* rhombohedral NbV2C2(11-20) surface in R-3m, 10.5 Å thick layer: GGA-PBEsol density of states within about 0.2 eV of the Fermi level 0.617 states/eV per atom
* tetragonal Mg4Pt5Cu(101) surface in P4/mmm, 11.6 Å thick layer: GGA-PBEsol (remark: doubtful) density of states within about 0.2 eV of the Fermi level 0.359 states/eV per atom
* Ag3Cu in P4/nmm, (100) surface, 5.7 Å film: GGA-PBEsol density of states within about 0.2 eV of the Fermi level 0.291 states/eV per atom
* rhombohedral Cd2HgO3(10-10) surface in R-3m, 3.9 Å thick layer: HLE17 (remark: doubtful: the run may have ended in a false, metastable or unconverged electronic or spin state) density of states within about 0.2 eV of the Fermi level 0.367 states/eV per atom
* orthorhombic HfZrGe2 in Pmc21: rev-vdW-DF2 density of states within about 0.2 eV of the Fermi level 0.214 states/eV per atom
* tetragonal CuAl8(100) surface in I4/mmm, 8.4 Å thick layer: r²SCAN density of states within about 0.2 eV of the Fermi level 0.312 states/eV per atom
* tetragonal Y3Pd2Al(110) surface in P4/mmm, 4.9 Å thick layer: MS-B86bl density of states within about 0.2 eV of the Fermi level 0.649 states/eV per atom
* BiMnSe3 in P21/m: LDA density of states within about 0.2 eV of the Fermi level 0.500 states/eV per atom, spin polarisation near the Fermi level 6.04 %, largest spin moment on one atom 3.399 μB
* cubic MgFeRhPt in F-43m: GGA-PBEsol density of states within about 0.2 eV of the Fermi level 0.941 states/eV per atom, mean Fermi velocity 2.091 10⁵ m/s, spin polarisation near the Fermi level -80.90 %, elastic constant C11 174.5 GPa, elastic constant C12 178.9 GPa, elastic constant C44 102.1 GPa
* tetragonal LaPd4Sn2(001) surface in P42/mnm, 10.6 Å thick layer: BEEF-vdW density of states within about 0.2 eV of the Fermi level 0.802 states/eV per atom
* tetragonal plutonium ditelluride in P4/nmm: BEEF-vdW density of states within about 0.2 eV of the Fermi level 1.844 states/eV per atom, spin polarisation near the Fermi level 91.73 %, largest spin moment on one atom 5.248 μB
* Mg5Cu, (10-10) film, about 9 Å thick ({11-20} on the underlying hexagonal axes), with In for the outermost Mg: GGA-PBEsol density of states within about 0.2 eV of the Fermi level 0.432 states/eV per atom